DFT results

Within r²SCAN, antiperovskite Sc3InC is found to have a reflectance at 450 nm of 56 %, a reflectance at 550 nm of 47 %, a reflectance at 633 nm of 42 % and a reflectance at 650 nm of 42 %. BaMg2Ag2 (space group I4/mmm) was studied in r²SCAN, where its reflectance at 450 nm equals 73 %, its reflectance at 550 nm equals 72 %, its reflectance at 633 nm equals 74 % and its reflectance at 650 nm equals 73 %.